Computed values

Within DD-PBE0 on HSE06 geometries, a substitutional K impurity at the Ga site (K_Ga) in α-gallium nitride (charge -1, spin 1/2, about Cs symmetry, nucleus: Ga with 4 N at 1.94 to 1.98 Å, 4.95 Å from the atom with the most spin) is found to have a ⁶⁹Ga quadrupole coupling constant of 4.49 MHz and an integrated spin magnetization in the atom's Voronoi volume of 0.000 electrons.